Simulation summary

formula  space group  theory  formation energy from the elements [eV per atom]
Mg2Ta4Se3S5  Pm  PBEsol  -1.15